Calculated properties

We ran GGA-PBEsol on CaSnP2 (I-42d) (remark: doubtful) and found that its orientationally averaged electronic relative permittivity ε_r,∞ is 10.07 and its n_avg (long-wavelength limit, mean over directions) is 3.174.
When InLa2Rh4Zn5 (Cmmm) is calculated with HSE06, the volume is 18.4 Å^3/atom.
When BrCl2Cs (R-3m) is calculated with GGA-PBEsol (remark: without LO-TO splitting), the highest optical phonon frequency at Γ is 273 cm^-1.
We ran vdW-DF2 on Pt3Se8 (R-3) and found that its min. optical phonon freq. at Γ (imag. as negative) is 37.31 cm^-1.